Computed values

formula  case  theory  remark  valence band maximum below the vacuum level [eV]  expt.
(001)-oriented rock-salt ZnO surface  10.7 Å film  PW91  -  5.14  ZnO (P63mc): ionisation energy = 8 eV (approximate)
Ga2Al4Se3S3  two-dimensional structure  GGA-PBE  doubtful  6.08  -